Computed values

CoPd4 (I4/mmm, no. 139), 120° spiral spin structure by PBEsol → average nearest-neighbor distance ⟨d_NN⟩ 2.625 Å
ZrW2SeS5 (Cm, no. 8), in the unit cell of ZrHf2SeS5 by r2SCAN+rVV10 → average nearest-neighbor distance ⟨d_NN⟩ 2.438 Å, W-site bond length averaged over the 6 nearest neighbours 2.505 Å